DFT-PBEsol gives orthorhombic La2CuNiRu2Ge4 (C222) a V/N of 18 A^3/atom.